Simulation summary

ordered Hg0.4Mg0.6S0.8Se0.2 (space group R3m) was studied in PET-OMat-S (machine-learned potential), where its volume equals 25.3 Å³ per atom. Within PET-MAD-S 1.6 (machine-learned potential), CIn2S (space group P3m1) is found to have a volume of 20.9 Å³ per atom.